Calculated properties

With r2SCAN, we obtain for orthorhombic TiAsS in Immm an electron occupation of the 3p subshell per sulfur atom of 4.6 and a band center ε_3p − EF of occupied S states of -3.53 eV.
With r2SCAN+rVV10, we obtain for orthorhombic Ba2LaGaTe5 in Cmc21 a formation enthalpy of -1.58 eV/atom.
Calculations on the 119Sn Mössbauer spectrum of LaNi2SnGe in P4/nmm with r2SCAN yield an isomer shift at Sn nuclei (CaSnO3 or SnO2 standard) of 1.68 mm/s, an electric quadrupole splitting at the tin nucleus of 1.27 mm/s, a zz component of the Sn electric-field-gradient tensor in its principal axis system of -15.4 ×10²¹ V/m² and a tin electric field gradient (EFG) asymmetry parameter of 0.00.
With r2SCAN+rVV10, we obtain for Co2TiSe3 in P21/m a calculated VBM–CBM gap of 0.00 eV.
With r2SCAN+rVV10, we obtain for monoclinic C11H17NO2 in P21 an average electron effective mass of 2.10 m_0.
Calculations on Rh2HfGe in I4/mmm with r2SCAN yield a shear modulus of 56.7 GPa, a modulus of elasticity in tension of 156 GPa, a Poisson ratio of 0.38, a density of 12.4 g/cc, a bulk modulus B of 210 GPa and a universal anisotropy factor AU of 3.4.
With r2SCAN, we obtain for monoclinic Y3Pd2Ga4 in C2/m a colour parameter L* of 79, an a* of 1, a b* value of 9 and a CIE 1976 a,b chroma of 9.
Calculations on monoclinic ordered Hg0.5Cd0.5Se in Cm with r2SCAN+rVV10 yield a shear modulus of 13.5 GPa, a modulus of elasticity in tension of 37.4 GPa, a Poisson ratio of 0.38, a density of 6.81 g/cc, a bulk modulus B of 53.7 GPa and a universal anisotropy factor AU of 1.5.
Calculations on tetragonal Mg2MnPt9 in P4/mmm with r2SCAN yield a magnetic polarization J of 0.27 T and a DOS spin polarization at EF of 5 %.
With r2SCAN, we obtain for eta-carbide-type Ti3Zn3O an absorptive part of the interband relative permittivity at 0.5 eV of 92, an absorptive part of the interband relative permittivity at 0.75 eV of 45, an absorptive part of the interband relative permittivity at 1 eV of 24, an absorptive part of the interband relative permittivity at 1.25 eV of 22, an absorptive part of the interband relative permittivity at 1.5 eV of 22 and an absorptive part of the interband relative permittivity at 2 eV of 18.
With r2SCAN+U+rVV10, we obtain for monoclinic CuSiF6·4H2O in P21/c a magnetization M of 0.05 μB per atom.
Calculations on tetragonal TlGaTe2 in I4/mcm with r2SCAN+rVV10 yield an average electron effective mass of 0.19 m_0.